| Crystal | Symmetry | Case | Theory | Remark | Electron effective mass m* [m_e] |
|---|---|---|---|---|---|
| Hg2Pb2MgTe5 | Imm2, No. 44 | - | TPSS | doubtful | 0.44 |
| wurtzite aluminium nitride | P63mc, No. 186 | +1.5% shear deformation between [1-100] and [11-20] | DFT-PBEsol | - | 0.30 |